Formula & Space group & Theory & DOS(E_F) [per eV per atom] \\
\hline
PdAg4Au5 & No. 123 & DFT (r2SCAN) & 0.30 \\